First-principles data

When Rb2I2BrCl3 (R3m) is calculated with HISS (remark: doubtful: it includes the strain energy of another functional's geometry), the energy relative to the composition-weighted average of RbIBr2 and RbICl2 in their R-3m forms is 2.944 meV per atom. We ran WC on BrClIRb (R3m, rhombohedral) and found that its energy relative to the composition-weighted average of RbIBr2 and RbICl2 in their R-3m forms is 4.421 meV per atom.